Simulation summary

crystal  symmetry  case  theory  remark  me* [m0]  experiment
anatase TiO2  I41/amd  +2% biaxial strain in the (001) plane, other dimensions held  GFN1-xTB (tight binding)  doubtful  1.16  unstrained TiO2 (anatase, I41/amd): electron mass 1 m_e (approximate)
MgGa2GeN4  I-4  -  DFT-r2SCAN  -  0.20  -